[rev-vdW-DF2] the reaction BHCl2* → BCl2* + H* on Ru(0001) (remark: not checked against measurements): reaction energy (each species adsorbed separately) = 0.03 eV